First-principles data

r2SCAN+rVV10 gives Fr₂PuBr₆ (Fm3̄m) a shortest Pu–Br distance of 2.75 Å and a shortest Fr–Br distance of 3.90 Å.
r2SCAN+U gives SrFeF₆ (P1̄) an EFG tensor eigenvalue Vzz for Sr of -5.31 ×10²¹ V/m², a Sr quadrupolar asymmetry parameter ηQ of 0.35, a Sr quadrupolar coupling constant CQ (absolute value) of 39.2 MHz, a highest NQR transition frequency for Sr of 6.46 MHz, an EFG tensor eigenvalue Vzz for Fe of 6.57 ×10²¹ V/m² and a Fe quadrupolar asymmetry parameter ηQ of 0.81.
r²SCAN predicts that NbMnB₄ (P6/mmm) has a R(450 nm) of 46 %, a R(550 nm) of 52 %, a R(633 nm) of 55 % and a R(650 nm) of 55 %.
r²SCAN gives TlIn(CO₃)₂ (C2/c) a volume per atom of 13 Å3/atom.
r²SCAN gives CaRh₄Si₂ (P4₂/mnm) an average volume of calcium atoms by Bader partitioning of 12.4 Å^3, an average volume of rhodium atoms by Bader partitioning of 17.5 Å^3 and an average volume of silicon atoms by Bader partitioning of 12.9 Å^3.
r²SCAN gives Ca₄MgGa₃ (P4/mmm) an ε2 at 0.5 eV excluding the intraband (Drude) term of 62, an ε2 at 0.75 eV excluding the intraband (Drude) term of 29, an ε2 at 1 eV excluding the intraband (Drude) term of 18, an ε2 at 1.25 eV excluding the intraband (Drude) term of 14, an ε2 at 1.5 eV excluding the intraband (Drude) term of 16 and an ε2 at 2 eV excluding the intraband (Drude) term of 14.
r²SCAN predicts that YNi₂GeSi (I4mm) has a calculated band gap Eg of 0.0 eV.
r²SCAN predicts that W₃BC (Cmcm) has a formation enthalpy of -0.1 eV atom⁻¹.
r²SCAN gives Y4AuS2 (Cmcm) a ⟨q_Bader⟩(Y) of 1.57 e, a ⟨q_Bader⟩(Au) of -2.63 e and a ⟨q_Bader⟩(S) of -1.75 e.
r²SCAN predicts that Ag₂RhF₈ (C2/m) has a ⟨μ_spin(Ag)⟩ including induced moments of 0.90 Bohr magnetons and a ⟨μ_spin(Rh)⟩ including induced moments of 1.1 Bohr magnetons.
r2SCAN+rVV10 predicts that Cs₂EuI₂Cl₂ (I4/mmm) has a n(Cs 5p) per atom summed over filled states of 6.0, a centroid of the occupied Cs 5p PDOS (E_VBM = 0) of -10.15 eV, a n(Eu 5d) per atom summed over filled states of 1.1, a n(Eu 4f) per atom summed over filled states of 7.0, a centroid of the occupied Eu 4f PDOS (E_VBM = 0) of -0.12 eV and a n(I 5p) per atom summed over filled states of 5.6.
r2SCAN+rVV10 gives Cs₃Ag₂CdBr₉ (P3̄m1) a R(450 nm) of 6 %, a R(550 nm) of 1 %, a R(633 nm) of 11 % and a R(650 nm) of 12 %.
r2SCAN+U+rVV10 gives K3MoCl6 (P21/c) a rigidity modulus of 10.6 GPa, a Young's modulus of 27.5 GPa, a ν of 0.30, a ρ_calc of 2.62 g/cm³, a bulk modulus of 22.4 GPa and an A^U of 0.18.
r²SCAN gives Ti₂PdPt₉ (P4/mmm) an ε1 at 633 nm of -3.2 and an imaginary permittivity ε″ at 633 nm of 40.
r²SCAN predicts that Zr₃AuIn₂ (P4/mmm) has a rigidity modulus of 51.2 GPa, a Young's modulus of 133 GPa, a ν of 0.30, a ρ_calc of 9.19 g/cm³, a bulk modulus of 111 GPa and an A^U of 0.82.
r²SCAN predicts that Ba₂IrAl₂ (R3̄m) has a Ba-5d N(EF) per eV per Ba atom of 0.72, an Ir-5d N(EF) per eV per Ir atom of 0.37 and an Al-3p N(EF) per eV per Al atom of 0.34.
r²SCAN predicts that HfNiP₂ (P4/nmm) has a resistivity–mean free path product along the worst axis of 45.5 ×10⁻¹⁶ Ω m².
r²SCAN gives Ca₂Au₆In (P3̄m1) a N(EF) of 0.29 per eV per atom.
r2SCAN+rVV10 gives PbIn₂SnCl₆ (R3) a calculated minimum vertical gap between the valence and conduction bands of 3.06 eV and a calculated band gap including spin-orbit coupling of 2.55 eV.
r2SCAN+U gives MnCr₂WO₈ (Cmmm) a rigidity modulus of 117 GPa, a Young's modulus of 299 GPa, a ν of 0.28, a ρ_calc of 6.44 g/cm³, a bulk modulus of 227 GPa and an A^U of 2.0.
r2SCAN+U gives FeHPO₄ (Pnma) an EFG tensor eigenvalue Vzz for P of -2.01 ×10²¹ V/m² and a P quadrupolar asymmetry parameter ηQ of 0.77.
r²SCAN predicts that Cr2RhC (R3m) has a resistivity–mean free path product along the worst axis of 18.8 ×10⁻¹⁶ Ω m².
r2SCAN+U predicts that FeTiRuO₆ (P3̄1c) has an electron effective mass for density of states calculations of 3.8 m_0, a conduction band effective density of states Nc at 300 K of 1.8e+20 per cm³, an energy separation to the next conduction band of the same spin of 0.14 eV, an absolute energy difference between the majority- and minority-spin conduction band edges of 0.85 eV, a hole effective mass mp* of 2.7 m_0 and an effective hole mass for density of states calculations of 6.4 m_0.
r2SCAN with spin–orbit coupling gives Cu2CdSiSe3S (Cm) a split-off energy Δso of 0.074 eV, a valence-band spin splitting of 1 meV, a valence-band spin-splitting constant of 0.09 eV Å, a spin splitting ΔCB of 2 meV and a linear spin-splitting coefficient of the conduction band of 0.19 eV Å.